Computed values

| Formula | Symmetry | Theory | Lowest zone-centre optical mode frequency calculated with r2SCAN (negative if imaginary) [1/cm] | Maximum Γ-point phonon frequency ω$_{max}$ (r²SCAN, no non-analytic term correction) [1/cm] | Lowest cell-doubling phonon frequency (r2SCAN, negative if imaginary) [1/cm] | Frequency of the most unstable phonon mode from r2SCAN (negative, or 0 if all modes are stable) [1/cm] | Maximum phonon frequency (r2SCAN) [1/cm] | Average phonon frequency (r2SCAN) [1/cm] |
|---|---|---|---|---|---|---|---|---|
| Ti4Ge3Si | P21/m | r2SCAN, harmonic | 79 | 390 | 44 | 0 | 408 | 231 |